Compound; Space group; System; Theory; Remark; Result; experiment
BaIn2Te4; No. 97; -; the study of doping limits (r2SCAN+rVV10, against HSE06's band edges); -; "n-type doping limit below the conduction band minimum -0.34 eV; p-type dopability limit above the valence band edge 0.36 eV; lower of the n-type and p-type doping limits -0.34 eV"; -
Cd7ZnTe8; No. 216; As-for-Te substitution; the study of a defect (r2SCAN+rVV10, against HSE06's band edges); -; "mid-gap defect formation energy in the most favourable chemical-potential limit 0.47 eV; defect formation energy at mid-gap on the lowest-energy site under the most favorable growth conditions 0.42 eV"; -
CoCrO4; No. 63; -; r2SCAN+U; -; formation energy -1.59 eV per atom; -
Y2HfO5; Pnma; -; HSE06; -; calculated energy gap 5.32 eV; -
HoZr3Ir2; No. 26; -; r2SCAN; -; formation energy -0.80 eV per atom; -
In7AlAs8; No. 216; As self-interstitial; the study of a defect in DD-RSH-CAM (with r2SCAN+rVV10's lattice and size correction); -; "donor level below the CBM (DD-RSH-CAM) 0.37 eV; min(E_T − E_V, E_C − E_T) for the deepest defect level in DD-RSH-CAM 0.37 eV"; -
Dy3P2; No. 164; -; rev-vdW-DF2; -; "sliding energy barrier 13.08 meV Å⁻²; barrier height for layer gliding (at the higher-barrier gap where there are two) 13.08 meV Å⁻²"; -
LaCCl; No. 12; -; r2SCAN+D4; -; volume 23.4 Å3/atom; -
Pr3AlN; Pm-3m; (210) surface; r2SCAN; -; workfunction 2.74 eV; -
CaAu6; No. 15; (010) surface; r2SCAN; -; surface energy γ 0.91 J m⁻²; -
YCu2Zn9; No. 141; -; PBEsol; -; magnetization M 0.00 μ_B/atom; -
HfNb3C4; No. 166; (01-18) surface; r2SCAN; on (01−18), N next to Hf, H to C and Hf; "dissociation barrier of adsorbed NH3 (r2SCAN) 0.99 eV; NH3 dissociation barrier starting from the gas-phase molecule at the r2SCAN level 0.04 eV; r²SCAN transition state energy for dissociative chemisorption of NH3 0.038 eV"; -
Zr4ZnGa3; No. 25; (110) surface; r2SCAN; -; surface energy γ 1.74 J m⁻²; -
SnV4O12; No. 5; (100) surface; r2SCAN; -; ionization energy 8.80 eV; -
ZnBe3Se4; P-43m; As on Se's site; r2SCAN, against HSE06's band edges; -; "acceptor level above the VBM 1.26 eV; depth ΔE of the deepest defect level from the closer of E_c and E_v 1.26 eV"; -
SmCrB4; No. 55; -; r2SCAN+rVV10; 4f moments left out; "site magnetic moment (max.) 1.75 μB; μ_0M_s 0.00 T; magnitude of the spin polarization at the Fermi level 0.00 %; energetic preference for ferromagnetism over the lowest-lying alternative ordering -241 meV per magnetic atom"; -
Ge2Sb2Se5; P21/m; (001) surface; r2SCAN+rVV10; -; ionization energy 5.48 eV; -
InGaAl2O6; C2/c; -; r2SCAN, harmonic; -; "lowest zone-center optical phonon frequency from r2SCAN (imaginary modes shown as negative) 55 cm⁻¹; highest Γ-point phonon frequency without LO-TO splitting (r2SCAN) 890 cm⁻¹; DFT (r2SCAN) frequency of the lowest-lying period-doubling lattice mode (imaginary taken as negative) 62 cm⁻¹; wavenumber of the largest imaginary mode at the r²SCAN level (written as negative, 0 if absent) 0 cm⁻¹; highest frequency in the r²SCAN phonon dispersion 915 cm⁻¹; avg. phonon freq. (DFT, r2SCAN) 426 cm⁻¹"; -
Sc2CoIr5B2; No. 127; ISPIN = 1; r2SCAN; -; volume 13.0 Å3/atom; -
chalcopyrite CdGeP2; I-42d; (110) surface, against: InP; band alignment in G0W0 (on r2SCAN's bands); -; "quasiparticle ionisation energy (IE) from G_0W_0 5.93 eV; E_vac − E_CBM (G_0W_0) 4.21 eV; electron injection barrier from InP (G0W0) 0.33 eV; G0W0 valence band offset (hole barrier) from InP -0.06 eV; lower of the electron and hole barriers from InP (G0W0) -0.06 eV"; CdGeP2 (chalcopyrite, I-42d): electron affinity 3.98 eV
InOF; No. 70; start: r²SCAN; GW (G₀W₀@r2SCAN); -; calculated energy gap 3.75 eV; -
NiZn5; No. 189; (0001) surface, slab: large; r2SCAN; -; "r2SCAN-calculated chlorine adsorption energy ΔE_Cl -1.11 eV; OH adsorption energy using the regularized-restored SCAN (r²SCAN) functional -0.43 eV; atomic chlorine adsorption energy minus OH adsorption energy from the r²SCAN meta-GGA -0.673 eV"; -
ScGe; No. 63; ion: Ge, by: vacancy, directions: 1; a search for hops corrected in HSE06 (with a learned potential, which alone relaxed some or all structures); -; E_m(V_Ge) along the lowest-barrier path (HSE06) 0.60 eV; -
Y2AgZn16; No. 160; (0001) surface; RPBE; relaxed again to a volume 8% larger than its try's; E_ad of C using RPBE 2.30 eV; -
KAg2Te2; No. 11; (001) surface; r2SCAN+rVV10; -; workfunction 4.82 eV; -
SrMg7Hg8O16; No. 12; -; B3LYP; -; volume 14.6 Å3/atom; -
half-Heusler MnNiSb; -; (110) surface; r2SCAN; -; r2SCAN-calculated sulfur adsorption energy ΔE_S -1.74 eV; -
(SF6)(SeF6)7; No. 148; -; HSE06+D3; -; calculated energy gap 7.25 eV; -
Ta2Si; No. 70; (001) surface; r2SCAN; -; surface energy γ 3.08 J m⁻²; -
Sr3GaGe3; No. 44; (001) surface; RPBE; -; "E_ad of H using RPBE -0.18 eV; OH adsorption energy (RPBE) -1.57 eV; E_ads(H) − E_ads(OH) (RPBE) 1.39 eV"; -
Hf2ZrAs; No. 86; (110) surface; r2SCAN; on (110), with the saddle 0.41 eV below the gas; NH3 dissociation barrier starting from the gas-phase molecule at the r2SCAN level 0.00 eV; -
NbCoAs; Pnma; -; PBEsol; -; volume 13.6 Å3/atom; -